Calculated properties

[HSE06-D3(BJ)//r²SCAN+rVV10] β-Si3N4(0001) substrate with reactive-site densities of 6.0 NH2/nm² and 6.0 NH/nm², reaction N-SiH2Cl* + N2H4 → N-SiH2(NHNH2)* + HCl (co-reactant's ligand exchange; following N-H* + SiH2Cl2 → N-SiH2Cl* + HCl; the grafted Si is bonded to one NH of the surface), surface cell area 1.50 nm² (remark: not checked against measurements): adsorption energy before reaction (negative if bound) = -0.40 eV
[harmonic transition-state theory on RPBE//rev-vdW-DF2] the reaction SiHF* → SiH* + F* on Si-terminated PtSi(011) (axes b < a < c): log10 of the forward rate constant in s⁻¹ (200 °C) = 4.4, log10 of the forward rate constant in s⁻¹ (300 °C) = 5.8, log10 of the forward rate constant in s⁻¹ (400 °C) = 6.8, log10 of the backward rate constant in s⁻¹ (300 °C, per site at unit coverages) = 2.7
[one-shot HSE06 on r²SCAN+rVV10 orbitals and geometries] slab model of the monoclinic Hf0.5Zr0.5O2 (001) surface (P21/c, free-standing, 6 cation layers), alternating Hf/Zr planes, under -3% in-plane biaxial strain, no adsorbates (remark: not checked against measurements; the k-mesh can miss a band edge): electron affinity (from the bulk band edge, face with the higher vacuum level) = 3.06 eV, electron affinity (from the bulk band edge, face with the lower vacuum level) = 2.95 eV
[DFT (r2SCAN)] amorphous InGaZnO4, Zn atom (bonded to 4 O; 2.61 Å from the defect) at interstitial H (charge -1; as H on metal; nearest metals Zn at 1.7 Å, Zn at 1.7 Å, Zn at 2.6 Å, Zn at 2.8 Å and Zn at 3.3 Å) (remark: not checked against measurements; a learned potential made the glass; usually not the lowest form at this charge; includes a lasting rearrangement of the glass; without the cell's charged background, about 0.2 eV higher per unit of positive charge; with the core hole its sign may differ): initial-state Zn 1s binding-energy shift (relative to its element's mean in the defect-free film) = -0.18 eV, initial-state Zn 1s binding-energy shift (relative to the same atom without the defect) = -0.11 eV
[scalar-relativistic r²SCAN] O + Ag system (two neutral atoms in free space), lowest state found, φ defined by V(r) = (Z_1Z_2e²/4πε_0r)φ(r) (remark: not checked against measurements): screening function (1.1 Å apart) = 0.00606, screening function (1.2 Å apart) = 0.00382, screening function (1.3 Å apart) = 0.00224, screening function (1.4 Å apart) = 0.00114, screening function (1.5 Å apart) = 0.000385, screening function (1.6 Å apart) = -0.000119
[HSE06 at r²SCAN's lattice] zinc-blende AlAs (space group F-43m), vacancy of As next to interstitial H, charge -2, Cs symmetry: bond length H-Al (the shortest at the defect, 64-site cell, one k-point) = 1.629 Å
[rev-vdW-DF2] SiH3N(CH3)2(a) → SiH2N(CH3)2(a) + H(a) on the Mo(321) facet (remark: not checked against measurements): reaction energy (each species adsorbed separately) = -0.75 eV
[PBEsol ΔSCF on r²SCAN+rVV10 geometries] clean Cu(111) surface, F atom (bonded to C; one of 4 alike) of intact adsorbed C2F4, adsorbate coverage of 1.14 per nm² (remark: not checked against measurements): core-level F 1s binding-energy shift (relative to F bonded to C in gaseous C2F4, after adding the adsorbate-free surface's work function) = -4.30 eV